Within HSE06 on r²SCAN+rVV10 geometries, perovskite BaTiO3 with 1 Na for Ba and 1 Ta for Ti in 8 formula units (one quasi-random cell, stress-free) (remark: not checked against measurements) is found to have an energy relative to 0.875 perovskite BaTiO3 + 0.125 perovskite NaTaO3 of 39.7 meV per formula unit.